DFT results

| Formula | System | Method | Remark | Result |
|---|---|---|---|---|
| an O vacancy with added 2 F near the interface of SiO2 on Si(001) (model 3) | 0.3 Å into the Si from interface 1 | HISS | one site in one model; one charge is only metastable; includes a wider rearrangement of the stack; the same calculation in HSE06 missed its lab check | ε(+2/0) − E_VBM, Si -0.20 eV; ε(+1/0) − E_VBM, Si -0.72 eV |
| O vacancy with 2 N in place of 2 O beside it near the interface of HfO2 on Si(001) | d = 0.3 Å from interface 1 (upper Si(001)/a-HfO2 interface) into amorphous HfO2 | HSE | one site in one model; a metastable level; includes a wider rearrangement of the stack; its rebonding leaves an atom further out short of a bond; this method missed its lab check | ε(-1/-2) − E_VBM, Si 0.89 eV |
| O vacancy near the interface of HfO2/SiO2 on Si(001) (model 2) | located 3.1 Å into the amorphous HfO2 film from interface 3, the second SiO2/HfO2 interface, bonded to 3 Hf atoms | HISS | one site in one model; not converged with the cell's size; the same calculation in HSE06 missed its lab check | ε(+1/0) − E_VBM, Si 1.25 eV |
| B_Si–H complex near the Si(001)/Si4O5N2 interface | 7.7 Å from interface 1 on the Si side | HSE | one site in one model; one charge is only metastable; the passivant doesn't stay bonded at the defect; this method missed its lab check | ε(-1/-2) − E_VBM, Si 1.38 eV |